Crystal; Theory; Remark; Result
Pm-3m NiAl(110) on R-3m NaHF2(01-12); r2SCAN+rVV10; this method failed a lab check: work of separation; work of separation 0.403 J/m²
benitoite-type BaTiSi3O9(0001)/hexagonal InGaO3(0001) interface; r2SCAN+rVV10 with HSE06 band edges; -; "valence offset (film less substrate) 0.513 eV; conduction offset (film less substrate) 2.28 eV"
rhombohedral MgB9N(01-15)/tetragonal CuGaSe2(103) interface; r2SCAN+rVV10 with HSE06 band edges; -; "valence offset (film less substrate) 0.0749 eV; conduction offset (film less substrate) 1.06 eV"
cubic HfO2(110)/orthorhombic InOF(101) interface; r2SCAN+rVV10 with HSE06 band edges; -; "valence offset (film less substrate) 0.988 eV; conduction offset (film less substrate) 3.28 eV"